First-principles data

| crystal | case | theory | remark | result |
|---|---|---|---|---|
| InClF2···Al(CH3)2F product complex formed by gas-phase ligand exchange between InF3 and Al(CH3)2Cl | spin singlet | ωB97X-D3(BJ) | - | length of the In–F bond that is cleaved in the reaction 4.03 angstrom; Mayer bond order of the In–F bond broken in the reaction 0.00; length of the Al–Cl bond that is cleaved in the reaction 4.72 angstrom; Mayer bond order of the Al–Cl bond broken in the reaction 0.00; separation of the indium and chlorine atoms between which the reaction forms a bond 2.29 angstrom; Mayer bond order (MBO) of the In–Cl bond created during the reaction 1.04 |
| B-niobium pentoxide | H(O), 8f site, 2-fold Nb coordination, ⟨d⟩ = 1.94 Å | DD-RSH-CAM | a further charge may be stable; this method missed its lab check | most positive stable charge 1 e; lowest value of q among the stable charge states 0.00 e |
| transition state in the aqueous cleavage of the Ge-H bond of GeH(GeH3)F-H (a cluster model of germanium) by HF2⁻ | 3 further explicit waters, etchant at 1 mol/L, direct path with no adduct; at this point: Ge-F forms, Ge-O forms, Ge-H breaks and 2 H transfers | B3LYP-D4/C-PCM | - | Ge–H(leaving group) distance 1.950 angstrom; absolute value of the imaginary frequency 647 cm^-1; internuclear distance of the nascent Ge–F bond 1.935 angstrom; angle between the forming bond and the leaving-group bond 173 degrees |
| gas-phase formation of SiHCl2I and SiH3I from SiH2Cl2 and SiH2I2 via ligand exchange | - | r2SCAN-D4//ωB97X-D3(BJ) | not checked against measurements | activation enthalpy at 298 K relative to the separated reactants on the singlet surface 158.2 kJ mol⁻¹ |
| Hf atom dissolved interstitially in amorphous Ru50Ta50 | relaxed from the largest voids, site-averaged | PBEsol on r2SCAN geometries | the same calculation in r2SCAN missed its lab check; a learned potential made the glass; some hops end in hardly any well; single hops understate the barrier to diffusion | minimum migration energy for one hop 1.88 eV |
| Ni6 cluster on W(110) | not reacted with the substrate | RPBE | the same calculation in r2SCAN+rVV10 missed its lab check | energy of the heaped or upright form less the flat-lying form 1.30 eV |
| monoclinic hafnium oxide | Ag(Hf), charge state -1 | r2SCAN | such values missed their lab check | initial-state O 1s core-level binding-energy shift relative to the perfect crystal, averaged over 2 atoms 2.0 Å from the defect center (3rd highest value among 3 site types at that distance) 0.37 eV; initial-state ΔEB(O 1s) w.r.t. perfect crystal (one atom at r = 2.0 Å from defect center, 2nd highest value of 3 site types at this r) 0.51 eV; O 1s binding energy shift from the defect-free crystal in the initial-state approximation, for one atom 2.0 Å from the defect centre (highest value of 3 site types at this distance) 0.63 eV; O 1s initial-state CLS (binding-energy scale, perfect-crystal reference) of one atom at a distance of 2.8 Å from the defect centre -0.87 eV; O 1s initial-state CLS (binding-energy scale, perfect-crystal reference) of one atom at a distance of 2.9 Å from the defect centre -0.75 eV; O 1s initial-state CLS (binding-energy scale, perfect-crystal reference) of one atom at a distance of 3.0 Å from the defect centre -0.94 eV |
| the gas-phase reaction MgCpF → MgCp + F | - | r2SCAN-D4//PBE0-D3(BJ) | not checked against measurements | reaction enthalpy for bond cleavage at 298 K 579.6 kJ mol⁻¹ |